First-principles data

compound, system, method, remark, d_min(Al–N) [angstrom], largest bond length d(Al–N) [angstrom], Al(surface)-W(adsorbate) bond distance [angstrom]
"bare, unpassivated (10-10) AlN", "surface Al atom (bonded to 4 N, and to W of the adsorbate; 1.1 Å below the adsorbate-free surface's top heavy atom) beside reacted W(NtBu)2(NMe2)2 (split into C10H24N3W (on Al and N) and C2H6N (on Al)), coverage 0.59 per nm²", r2SCAN+rVV10, other products may be lower, 1.80, 1.90, 2.61